DFT results

## Mn5As4 (space group P63/mcm)
r2SCAN meta-GGA results
atomic volume: 16.4 Å^3/atom